According to PET-OMat-S (machine-learned potential), rhombohedral Fe5 V3 (R32) has a lowest ω_opt(Γ) (< 0 if imaginary) of 141.6 1/cm.
At the DFT-PBEsol level, HgBeS2 (Cm) shows an electron band mass of 0.19 m0.
At the HSE12s+SOC level, TaPd5 (Cmmm) (+2.4% biaxial strain in the (010) plane) shows an atomic volume of 15.4 Å³ per atom.
According to DFT-PBEsol, monoclinic C1 Mo1 N1 Nb1 (P21/m) has an E_f of -0.54 eV atom⁻¹.
At the DFT (LDA) level, monoclinic Pb4 S1 Se2 Te1 (Cm) shows a polycrystalline shear wave velocity of 1.916 km s⁻¹ and a θD from elastic constants of 209.8 K.
At the r2SCAN+D4 level, monoclinic Ba1 S1 Se3 Sr5 Te2 (Cm) (ε = -2.4% along [100], all other strain components zero) shows an energy relative to the unstrained structure of 5.909 meV atom⁻¹ and a σ_uniaxial (tensile > 0) of -2.492 GPa.
According to PET-MAD-S 1.6+D3(BJ) (machine-learned potential), SrBi2O4 (C2/m) (+2% uniaxial strain along [001]) has an atomic volume of 18.4 Å³ per atom.
At the optPBE-vdW level, rhombohedral S2 Sb2 Se1 (R-3m) (remark: without LO-TO splitting) shows a highest optical phonon frequency at Γ of 265 1/cm.
At the HSEsol level, pyrochlore Lu2Ti2O7 (pressure: 6 GPa) shows a calculated minimum direct energy gap of 4.314 eV.
According to hybrid DFT (HSE06), MoPtO4 (I41md) (remark: doubtful) has a calculated energy band gap of 0.66 eV.
At the DFT-PBEsol level, CdZnO2 (C222) (remark: doubtful: two programs disagree under PBEsol) shows a lattice thermal conductivity at room temperature, averaged over x, y and z of 9.568 W m⁻¹ K⁻¹ and a direction-averaged lattice contribution to the thermal conductivity at room temperature with every element isotopically pure of 9.911 W m⁻¹ K⁻¹.
At the DFT-PBEsol level, Hf5Al (Cmmm) shows a density of electronic states g(E) within roughly 0.2 eV on either side of the Fermi level of 1.024 states/eV per atom, a G_VRH of 49.39 GPa, a Hill Young's modulus EH of 129.3 GPa, a Poisson's ratio (Voigt–Reuss–Hill average) of 0.309, a polycrystalline longitudinal sound velocity of 3.781 km s⁻¹ and a polycrystalline shear wave velocity of 1.989 km s⁻¹.
At the DFT (r2SCAN) level, tetragonal Ga2 Te5 (I4/m) shows a lowest ω_opt(Γ) (< 0 if imaginary) of 65.82 1/cm, an average high-frequency dielectric constant of 12.08 and a direction-averaged n(0) of 3.476.
At the DFT (r2SCAN) level, tetragonal Hf2 La2 O5 Se2 (I4/mmm) shows a unit cell dimension a of 4.061 Å, a length of lattice vector c of 24.78 Å, a crystal density of 7.093 g/cm^3 and an average nearest-neighbor distance of 2.313 Å.
According to r2SCAN+D3(BJ)-ATM, rhombohedral S2 V1 (R3m) has an atomic volume of 17.6 Å³ per atom.
According to DFT (r2SCAN), cubic SrF2 (+1.5% shear deformation between [001] and [110]) has a lowest ω_opt(Γ) (< 0 if imaginary) of 220.0 1/cm, a lattice thermal conductivity at room temperature, averaged over x, y and z of 10.39 W m⁻¹ K⁻¹ and a direction-averaged lattice contribution to the thermal conductivity at room temperature with every element isotopically pure of 10.41 W m⁻¹ K⁻¹. As measured, unstrained SrF2 (Fm-3m) has a thermal conductivity of 0.1 W/(cm K), or 10 W/(m K).
At the GAM level, cubic Cd1 Cs1 F6 Rb1 Zn1 (F-43m) shows a polycrystalline shear wave velocity of 2.371 km s⁻¹ and a θD from elastic constants of 306.6 K.
At the DFT (r2SCAN) level, tetragonal Pt5 Sn2 (P4/mmm) shows a unit cell dimension a of 4.021 Å, a length of lattice vector c of 7.599 Å, a crystal density of 16.39 g/cm^3 and an average nearest-neighbor distance of 2.740 Å.
At the optB88-vdW level, tetragonal Ti1 Zn1 Zr4 (P4/mmm) shows an E_f of -0.06 eV atom⁻¹.
At the DFT (r2SCAN) level, monoclinic Ge1 Si3 Ta2 (Cm) (at the lattice parameters of W2GeSi3) shows an average nearest-neighbor distance of 2.613 Å and a mean Ta-site bond distance (CN = 10) of 2.642 Å.
At the DFT-PBEsol level, hexagonal Al2 In1 P3 (P6322) ((10-10) in-plane biaxial strain of -2.4%) (remark: without LO-TO splitting) shows a highest optical phonon frequency at Γ of 369 1/cm.
According to hybrid DFT (HSE06), CsClF6 (R-3m) has a calculated energy band gap of 4.64 eV.
At the r2SCAN+D3(BJ) level, monoclinic Se4 Sn2 Ta1 Te2 (C2/m) shows an atomic volume of 27.6 Å³ per atom.
At the AM05 level, monoclinic Cd1 Cu2 S1 Si1 Te3 (Cm) (remark: doubtful: it includes the strain energy of another functional's geometry) shows an E_f of -0.21 eV atom⁻¹.